{"compound": "PtGeSe (010) [Pca2_1] deposited on ZnGa2O4 (100) [Fd-3m]", "method": "r²SCAN+rVV10", "shortest interatomic distance across the interface [angstrom]": 2.21, "interface dipole Δ [eV]": 0.360}